Calculated properties

Crystal & Space group & Theory & Remark & Energy of mixing from RbCl2 and RbI2 in the I4/mmm structure [meV/atom] \\
\hline
RbICl & Cmcm & MACE-MPA-0 (machine-learned potential) & doubtful: the cell and its end members may not have kept one structure & -30.88 \\
Rb4I7Cl & Amm2 & DFT-PBEsol & doubtful: the cell and its end members may not have kept one structure & 16.98 \\